DFT results

reaction cyclo[C(C)CCHC(CC)CHCH]* → CCHC(CC)CHCHCC* on Ru(0001) precovered with 9.8 O per nm², A = 1.02 nm² / RPBE//rev-vdW-DF2 / difference in gas-referenced transition-state energy between the covered and clean surfaces (covered − clean): 4.12 eV
HCOOH(a) → HCOO(a) + H(a) on the Mo(110) surface with a preadsorbed chlorine density of 8.9 atoms/nm², A = 1.12 nm² / r2SCAN+rVV10//rev-vdW-DF2 (remark: the same calculation in rev-vdW-DF2 missed its lab check on clean surfaces' barriers; the layer rearranges into a higher form than its reference, and a lower one may exist; it binds differently on the clean surface) / difference in gas-referenced transition-state energy between the covered and clean surfaces (covered − clean): 1.37 eV
bond-breaking step CH3OH* → CH3O* + hydrogen adatom on rhodium (111) with a preadsorbed CH2CHCH2 density of 3.0 nm⁻², A = 1.01 nm² / r2SCAN+rVV10//rev-vdW-DF2 (remark: the same calculation in rev-vdW-DF2 missed its lab check on clean surfaces' barriers; the slab's lower magnetic state isn't used; it binds differently on the clean surface) / difference in gas-referenced transition-state energy between the covered and clean surfaces (covered − clean): -0.01 eV
the reaction Si3H8* → SiH3SiHSiH3* + H* on Si-terminated tetragonal MoSi2(112) precovered with 16.9 Si per nm², 1.24 nm² cell / RPBE//rev-vdW-DF2 (remark: the layer has a lower arrangement that the search missed; the surface itself rearranges; counts from the reactant's rearranged layer; it binds differently on the clean surface) / difference in gas-referenced transition-state energy between the covered and clean surfaces (covered − clean): 0.26 eV
the reaction Si3H8* → SiH3SiH2* + SiH3* on Si-terminated C54-TiSi2(111) precovered with 8.8 Si per nm², 1.36 nm² cell / rev-vdW-DF2 (remark: this method missed its lab check on clean surfaces' barriers; it binds differently on the clean surface) / difference in gas-referenced transition-state energy between the covered and clean surfaces (covered − clean): 0.88 eV
the reaction Al(CH3)3* → Al(CH3)2* + CH3* on Al-terminated θ-CuAl2(001) precovered with 1.6 acac per nm², 1.83 nm² cell, acac: acetylacetonate / optB88-vdW//rev-vdW-DF2 (remark: the same calculation in rev-vdW-DF2 missed its lab check on clean surfaces' barriers; it binds differently on the clean surface; the clean surface's cell may differ in width) / difference in gas-referenced transition-state energy between the covered and clean surfaces (covered − clean): 0.08 eV
reaction AlH3(N(CH3)3)* → AlH2(N(CH3)3)* + H* on Ir(111) precovered with 11.6 F per nm², A = 1.03 nm² / optB88-vdW//rev-vdW-DF2 (remark: the same calculation in rev-vdW-DF2 missed its lab check on clean surfaces' barriers; the saddle has no imaginary mode on a rigid slab; the clean surface's value is doubtful) / difference in gas-referenced transition-state energy between the covered and clean surfaces (covered − clean): -2.32 eV
bond scission step AlI3* → AlI2* + I* on the Al/Ni-terminated (110) facet of NiAl decorated with Al adatoms at 12.8 nm⁻², A = 0.94 nm² / optB88-vdW//rev-vdW-DF2 (remark: the same calculation in rev-vdW-DF2 missed its lab check on clean surfaces' barriers; the clean surface's value is doubtful) / difference in gas-referenced transition-state energy between the covered and clean surfaces (covered − clean): 0.43 eV